First-principles data

We ran r2SCAN meta-GGA on Au$_3$SbO$_4$ in I$\bar{4}$2m and found that its ΔH$_f$ is -0.07 eV per atom.
We ran r2SCAN meta-GGA on MgS in F-43m and found that its ΔH$_f$ is -1.65 eV per atom. When MgS (niningerite, Fm-3m) is measured, the formation enthalpy is -348 kJ/mol, or -1.8 eV/atom (298.15 K).
When SOF$_2$ in Pca2$_1$ is calculated with HSE06+D3, the ΔH$_f$ is -1.58 eV per atom.
When RaSrCu$_4$O$_8$ in Cmmm is calculated with HSE06 hybrid DFT, the ΔH$_f$ is -1.20 eV per atom.
When (NH4)2Pb2BiTe3F3 in R3m is calculated with optB86b-vdW, the ΔH$_f$ is -0.82 eV per atom.
When Cu$_2$CdTiTe$_4$ in I$\bar{4}$2m is calculated with r2SCANh, the ΔH$_f$ is -0.45 eV per atom.
When Ba$_3$Bi$_2$ in Pnma is calculated with r2SCAN+rVV10, the ΔH$_f$ is -1.16 eV per atom.
When Cs$_2$ZnTe$_2$ in Ibam is calculated with r2SCAN+rVV10, the ΔH$_f$ is -1.08 eV per atom.
We ran r2SCAN meta-GGA on RbTe$_2$O$_6$ in C2/m and found that its ΔH$_f$ is -1.30 eV per atom.
When Ni3Ge2 in Pmma is calculated with r2SCAN meta-GGA, the ΔH$_f$ is -0.26 eV per atom.
When SrB4S7 in Pmn21 is calculated with r2SCAN meta-GGA, the ΔH$_f$ is -0.83 eV per atom.
We ran r2SCAN meta-GGA on LaCuSe$_2$ in P3m1 and found that its ΔH$_f$ is -1.45 eV per atom.
We ran r2SCAN meta-GGA on KAg in Pm$\bar{3}$m and found that its ΔH$_f$ is 0.14 eV per atom.
We ran r2SCAN meta-GGA on Zn2Sb3As in P21/c and found that its ΔH$_f$ is -0.10 eV per atom.
When Sn$_5$Sb$_6$ in Cmmm is calculated with r2SCAN meta-GGA, the ΔH$_f$ is 0.05 eV per atom.
When Mg$_2$Hg$_2$Te$_3$I$_2$ in P$\bar{4}$m2 is calculated with r2SCAN+rVV10, the ΔH$_f$ is -0.67 eV per atom.
When NbV2 in Fd-3m is calculated with r2SCAN meta-GGA, the ΔH$_f$ is -0.05 eV per atom.
We ran r2SCAN meta-GGA on WMn$_3$B$_4$ in Pm and found that its ΔH$_f$ is -0.44 eV per atom.
When MnRhO$_4$ in P2$_1$/c is calculated with r2SCAN+U, the ΔH$_f$ is -1.43 eV per atom.
We ran HSE06 hybrid DFT on Rb$_2$Mg$_6$O$_7$ in P4$_2$/mnm and found that its ΔH$_f$ is -2.16 eV per atom.
When CdTa$_2$O$_6$ in R3 is calculated with r2SCANh, the ΔH$_f$ is -2.71 eV per atom.
When Ba$_3$Al$_8$SnTe$_{16}$ in C2 is calculated with r2SCAN meta-GGA, the ΔH$_f$ is -0.92 eV per atom.
We ran r2SCAN meta-GGA on YMo$_2$Al$_4$B in I4/mmm and found that its ΔH$_f$ is -0.05 eV per atom.
We ran r2SCAN meta-GGA on Lu$_2$ZrN$_3$ in P$\bar{3}$m1 and found that its ΔH$_f$ is -2.05 eV per atom.
When Ba2La4CuPtO10 in Cmmm is calculated with r2SCAN+U, the ΔH$_f$ is -2.97 eV per atom.
When Sn$_2$Ta$_2$O$_9$ in P2/m is calculated with r2SCAN meta-GGA, the ΔH$_f$ is -2.46 eV per atom.
We ran GGA-PBEsol on Sr$_4$Pt$_5$Cd in C2/m and found that its ΔH$_f$ is -0.73 eV per atom.
We ran r2SCAN+rVV10 on IrPdPt in P4/nmm and found that its ΔH$_f$ is -0.01 eV per atom.
We ran r2SCAN+rVV10 on SiP6SeCl2 in P21/c and found that its ΔH$_f$ is -0.43 eV per atom.
We ran GGA-PBEsol on BeGa2O4 in I-42d and found that its ΔH$_f$ is -2.14 eV per atom.
When CdAl2Te4 in R-3m is calculated with HSE06+D3, the ΔH$_f$ is -0.42 eV per atom.
When CdNiMn$_2$O$_6$ in R3 is calculated with r2SCANh, the ΔH$_f$ is -1.72 eV per atom.